When a surface N atom (bonded to 3 Si; 0.4 Å below the adsorbate-free surface's top heavy atom) beside reacted CF4 (split into CF2 (on N) and 2 × F (on Si)) on bare (0001) β-Si<sub>3</sub>N<sub>4</sub> (coverage 0.67 × 10¹⁴ cm⁻²) is calculated with r2SCAN+rVV10 (remark: the surface is metastable, as it has a lower form; other products may be lower), the shortest bond length N-Si is 1.67 Å and the longest bond length N-Si is 1.83 Å.